Q: What does r2SCAN ΔSCF on r2SCAN+rVV10 geometries give for a surface As atom (bonded to Ga and 2 In, and to Si of the adsorbate; 0.5 Å below the adsorbate-free surface's top heavy atom) beside reacted Si2Cl6 (split into Cl5Si2 (on As) and Cl (on Ga)) on In0.5Ga0.5As(110) (clean surface) (coverage = 0.69/nm2) (remark: its lab check passed, but had no case like this; the alloy is an ordered stand-in; other products may be lower)?
A: The ΔBE(As 3d5/2) vs. the substrate peak is 0.46 eV, the initial-state contribution to the As 3d5/2 core-level shift relative to the substrate peak is 0.21 eV and the screening component of the substrate-referenced arsenic 3d5/2 binding-energy shift is 0.25 eV.

Q: What does r2SCAN+rVV10 give for the ligand transfer F* + SiCl4 → Cl* + SiFCl3, which hands Cl to a top Zr atom (originally bonded to 5 F and 3 O; already with 1 Cl in place of as many F) on m-ZrO2(-111) fluorinated to 18.0 F per nm² (periodic surface cell, 1.33 nm² in area) (remark: the starting surface has a lower form; the surface is metastable, as it has a lower form)?
A: The net Bader charge on the reacting F atom at the saddle point is -0.82 e, the net Bader charge on the reacting Si atom at the saddle point is 3.03 e and the net Bader charge on the reacting Cl atom at the saddle point is -0.68 e.

Q: What does rev-vdW-DF2 give for the band of the symmetric N-H stretch of weakly hydrogen-bonded NH2 bonded to Si (2 modes per cell) at the reacting site after the step Ru(dmbd)(CO)3 → Ru(dmbd)(CO)2* + CO (dmbd = 2,3-dimethylbutadiene) on β-Si3N4(0001) with 6.0 NH2 and 6.0 NH per nm² (1.5 nm² cell) (remark: the product may have lower forms)?
A: The mean internuclear distance r of the bonds taking part in the stretch is 1.019 Å.

Q: What does HSE06 ΔSCF on r2SCAN+rVV10 geometries give for a C atom (bonded to 2 H and C, and to O of the surface) of intact adsorbed C2H4 on hydroxylated wurtzite ZnO(0001), with 5.6 bridging OH per nm² (coverage 0.92 per nm²) (remark: the slab has an unscreened polarization field; the slab's own field lowers the top's lines by roughly 0.2 eV against the substrate's; a bond of the surface opens)?
A: The C 1s BE (vs. E_vac of the adsorbate-free surface, one-point calibration to experiment) is 289.43 eV.

Q: What does r2SCAN on HSE06 geometries give for interstitial Mo in 4H-SiC [P63mc] (4H polytype, charge +1, spin 1/2, about C3v symmetry, nucleus: Si with 4 C at 1.78 to 2.06 Å and 1 Mo at 2.19 Å, 2.19 Å from the atom with the most spin, mean of 3 alike) (remark: the isotropic part lacks core polarization)?
A: The isotropic hyperfine constant a(²⁹Si) is 12.9 MHz and the anisotropic HF interaction constant b for ²⁹Si (defined by A∥ = a + 2b) is -1.61 MHz.

Task: estimate the HSE06 on r2SCAN geometries result for an O atom (bonded to 2 In, 1 Ga and 1 Zn; 3.03 Å from the defect) at an O vacancy holding two H (charge +2; as one H on metal and a hydroxyl; the missing O was bonded to 4 In; nearest metals In at 2.1 Å, In at 2.3 Å, In at 2.5 Å, In at 2.6 Å and Ga at 3.3 Å) in amorphous In-Ga-Zn oxide (In:Ga:Zn = 4:1:1) (remark: such values missed their lab check; a learned potential made the glass; the sign means little, as η is near 1).
Answer: oxygen-17 quadrupolar coupling C_Q -3.57 MHz

Q: What does r2SCAN-D4/SMD//B3LYP-D4 give for the reaction SiF3-OTi(OH)3 + HF + H3O⁺ (aqueous Si–O cleavage, Ti silicate cluster model) (associative alternative to the most favorable pathway found, 1 M etchant as a preformed complex, 3 added explicit waters) (remark: this method missed its lab check; the metal has fewer neighbors than in many solids, so may react far more easily than its film; the metal may hold too few waters; forms with a further bridge, which can be much lower, were left out)?
A: The Gibbs free energy of activation ΔG‡ at 25 °C for the greatest climb from the reactants or any previously reached minimum is 43.4 kJ mol⁻¹.

Task: estimate the DD-PBE0 on HSE06 geometries result for the (Y_Al–Zn_Al) defect complex in alpha-Al2O3 (charge 0, spin 1/2, about C1 symmetry, nucleus: Al with 6 O at 1.85 to 1.96 Å, 1.92 Å from the atom with the most spin).
Answer: quadrupole coupling constant CQ(²⁷Al) 3.91 MHz and Voronoi atomic spin population ρ -0.003 electrons

Q: What does harmonic transition-state theory on optB88-vdW//rev-vdW-DF2 give for the reaction Rh(hfac)(CO)2* → Rh(hfac)(CO)* + CO* on Rh(211) precovered with 5.6 CH3 per nm² (1.78 nm² cell, hfac: hexafluoroacetylacetonate) (remark: the same calculation in rev-vdW-DF2 missed its lab check on clean surfaces' barriers; may be too fast, as any rise to the separated fragments isn't counted)?
A: The log10 of the forward rate coefficient in s⁻¹ at 200 °C is 7.5, the log10 of the forward rate coefficient in s⁻¹ at 300 °C is 8.2, the log10 of the forward rate coefficient in s⁻¹ at 400 °C is 8.7 and the log10 of the reactive uptake coefficient at 300 °C, excluding site blocking by the layer is 0.0.

Task: estimate the DFT-r2SCAN result for the (Sc_Al–Si_Al) defect complex in 2H-AlN (charge +1, C1 symmetry, atom: the defect's Si, with 4 N as neighbours).
Answer: single-atom spring constant k_max along the stiffest direction with all other atoms clamped 33.8 eV/Å², self-force constant along the middle principal axis with the rest of the lattice frozen 31.6 eV/Å² and minimum principal value of the onsite force-constant tensor Φii (all other atoms clamped) 29.1 eV/Å²

Task: estimate the optB88-vdW//rev-vdW-DF2 result for the surface reaction Ir(cyclo[C(CH2)CHCHCHCH])(cod)(ads) → Ir(cod)(ads) + cyclo[C(CH2)CHCHCHCH](ads) on Ir(100) (cod: 1,5-cyclooctadiene) (remark: the same calculation in rev-vdW-DF2 missed its lab check; an adsorbate's ring lies on the surface, and has nearly left its metal).
Answer: forward barrier Ea,fwd, referenced to the adsorbed reactant 0.38 eV

Q: What does r2SCAN+rVV10 give for the band of the Ge-Si stretch of Si bonded to three Cl and Ge (mixed with the symmetric Si-Cl stretch of Cl bonded to Si; skeletal bend at Si bonded to three Cl and Ge; one mode per cell) at the reacting site after the step SiCl2(g) + Cl* → SiCl3* (at a surface Ge atom next to Ge) on Cl-capped (001) face of silicon with 2×1 periodicity (computational cell 2.4 nm² in area) (remark: the product may have lower forms)?
A: The mean internuclear distance r of the bonds taking part in the stretch is 2.389 Å, the axial component of the bond's Cartesian interatomic force constant is 8.5 eV/Å² and the relative weight of the specified vibration in the band is 41 %.

Q: What does r2SCAN+rVV10//rev-vdW-DF2 give for the reaction MoOCl4* → MoOCl3* + Cl* on Si-terminated Mo3Si(110) precovered with 17.7 Mo per nm² (1.35 nm² cell) (remark: the same calculation in rev-vdW-DF2 missed its lab check on clean surfaces' barriers; an adsorbed state may be short-lived; it may split as it lands)?
A: The forward barrier Ea,fwd, referenced to the adsorbed reactant is 0.32 eV.

Task: estimate the harmonic transition-state theory on rev-vdW-DF2 result for the reaction CH3OH* → CH2OH* + H* on Ru(0001) precovered with 1.3 hfac per nm² (1.59 nm² cell, hfac: hexafluoroacetylacetonate) (remark: this method missed its lab check on clean surfaces' barriers; any barrier to entering the layer is left out).
Answer: log10 of the reactive uptake coefficient at 300 °C, excluding site blocking by the layer -0.4

Task: estimate the r2SCAN+rVV10 result for a slab model of the tetragonal ZrO2 (101) surface (P42/nmc, free-standing, 6 cation layers) (indexed on a 3.6 × 3.6 × 5.2 Å cell, with 2 H2O taken up on each face, doped with 1 Sr for Zr and 1 O vacancy per 45 Å² cell, dopants in the second cation layer) (remark: not checked against measurements; includes a lasting rearrangement of the host).
Answer: ECN_av(Sr) 7.6, average bond length d_avg at the Sr site 2.495 Å, average Bader charge on the strontium atoms 1.60 e, separation of the closest Sr–V_O pair 1.79 Å and mean bond-vector change far from the dopant atoms 0.04 Å

Q: What does transition-state theory on RPBE//r2SCAN+rVV10 give for the reaction AlMe2* → AlMe* + Me* (further dissociation; following AlMe3 → AlMe2* + Me*; the grafted Al is bonded to three Pt of the surface) on clean (111) surface of Pt (slab model with a 1.07 nm² lateral cell) (remark: not checked against measurements; a ligand had already left the adsorbed group, unlike in the equation; its electronic state is in doubt; the starting fragment isn't quite the equation's; the starting surface has a lower form)?
A: The common logarithm of the rate constant in s⁻¹ for going from the path's initial state over the barrier at 100 °C is -13.2, the common logarithm of the rate constant in s⁻¹ for going from the path's initial state over the barrier at 200 °C is -7.9, the common logarithm of the rate constant in s⁻¹ for going from the path's initial state over the barrier at 300 °C is -4.5 and the common logarithm of the rate constant in s⁻¹ for going from the path's initial state over the barrier at 400 °C is -2.0.

Task: estimate the r2SCAN+rVV10 result for an MFM capacitor at 0 V (ferroelectric: Pca21 Hf0.5Zr0.5O2 (111), both electrodes: Rh (111)) (6 cation planes thick, ordered alloy, fcc Rh strained to fit the film, abrupt single-domain model, polarization counted from cubic fluorite, with 1/2 O removed and 1/2 F added for each outermost cation at its top interface, polarized away from the top interface) (remark: not checked against measurements).
Answer: out-of-plane electric field E_film (negative if opposed to the polarization P) 2.9 MV/cm

Task: estimate the LAK on r2SCAN geometries result for a Zn atom (bonded to 4 O; 3.18 Å from the defect) at an O vacancy (charge 0; the missing O was bonded to 1 Ga and 2 Zn; nearest metals Ga at 1.5 Å, Zn at 1.5 Å, Zn at 1.8 Å, Ga at 3.1 Å and Zn at 3.2 Å) in amorphous gallium zinc oxide with an atomic Ga:Zn ratio of 1:5 (remark: such values missed their lab check; a learned potential made the glass).
Answer: C_Q(⁶⁷Zn) 42.4 MHz

Q: What does DFT-r2SCAN give for an O atom (neighbours Zn at 1.94 Å (which has 4 O), Zn at 2.02 Å (4 O), Zn at 2.13 Å (3 O), In at 2.15 Å (5 O); 2.59 Å from the defect) at an O vacancy (charge 0; the missing O was bonded to 1 In and 3 Zn; nearest metals Zn at 1.5 Å, Zn at 1.6 Å, Zn at 1.6 Å, In at 2.4 Å and Zn at 3.6 Å) in amorphous In-Ga-Zn oxide (In:Ga:Zn = 1:1:4) (remark: such values missed their lab check; a learned potential made the glass; the sign means little, as η is near 1)?
A: The oxygen-17 quadrupolar coupling C_Q is -2.32 MHz and the η (EFG) is 0.76.

Q: What does r2SCAN+rVV10//rev-vdW-DF2 give for SiHI2 adsorbed on Si-terminated MnP-type RhSi(011) (axes b < a < c) precovered with 4.4 PF3 per nm² (slab area 1.58 × 10⁻¹⁴ cm² per cell) (remark: the same calculation in rev-vdW-DF2 missed its lab check on clean surfaces)?
A: The formation energy E_f with respect to gaseous HI, SiH4 and H2 is -1.84 eV.

Q: What does optB88-vdW//rev-vdW-DF2 give for WOF4(a) → WOF3(a) + F(a) on Si-terminated t-WSi2(112) predosed to a coverage of 6.4 Cl atoms/nm² (slab area 1.24 × 10⁻¹⁴ cm² per cell) (remark: the same calculation in rev-vdW-DF2 missed its lab check on clean surfaces' barriers; the layer has a lower arrangement that the search missed; the surface itself rearranges; may include a further rebuilding of the surface; it binds differently on the clean surface; the clean surface's value is doubtful)?
A: The change in transition-state energy from the clean surface, with both energies relative to the gas is 0.69 eV.

Q: What does r2SCAN on r2SCAN+rVV10 geometries give for a C atom (bonded to 3 H and C) of intact adsorbed EtCOOH on bare monoclinic HfO2(-111) (coverage 0.76 per nm²) (remark: at best metastable, as a reacted form is lower; a bond of the surface opens)?
A: The ground-state Bader charge of C is 0.04 e, the Bader charge of C with the core hole (hole charge included) is -1.11 e and the extra electrons in the adsorbate's Bader volumes with the core hole relative to the ground state (overestimate of charge transfer) is 0.14.

Q: What does r2SCAN+rVV10 give for a free-standing (111) film of 5 cation layers cut from monoclinic (P21/c) Hf0.5Zr0.5O2 (Hf and Zr in alternate planes, with 3 NH3 taken up on each face per 49 Å² cell) (remark: not checked against measurements)?
A: The effective coordination number (ECoN) of cation layer 1, counted from the surface (average of the two surfaces) is 6.3, the effective coordination number (ECoN) of cation layer 2, counted from the surface (average of the two surfaces) is 6.7 and the effective coordination number (ECoN) of cation layer 3, counted from the surface (average of the two surfaces) is 6.7.

Q: What does DFT-r2SCAN give for an O vacancy plus added NH near the interface between amorphous HfO2 and the amorphous In2O3 beneath it (within non-crystalline HfO2, 1.0 Å from interface no. 1) (remark: one site in one model; a lower structure may be missing; the passivant doesn't stay bonded at the defect; the defect moves or rebonds away from this site; a nearby site is lower; a lower state of another sort isn't counted; includes a wider rearrangement of the stack; its depth differs with its charge; not checked against measurements)?
A: The ΔE of passivation exchanging atoms with molecular N2 and H2 (negative means exothermic), EF = midgap of amorphous In2O3 is -0.34 eV and the passivation reaction energy (negative if exothermic) from NH3, releasing H2, Fermi level at mid-gap of amorphous In2O3 is 0.65 eV.